Computed values

WSeTe, two-dimensional structure, isotropic in-plane strain of -2.4% | PBEsol | VBM depth below vacuum 4.68 eV
PtSnSe4, two-dimensional structure | PBE0@PBE | VBM depth below vacuum 6.38 eV
PtZrS2Se2, two-dimensional structure, uniaxial strain of +3% parallel to the shortest primitive vector | HSE06@PBE (remark: doubtful) | VBM depth below vacuum 6.28 eV
Sb2Te3, sheet, +1% biaxial strain in its plane | r²SCAN | VBM depth below vacuum 5.07 eV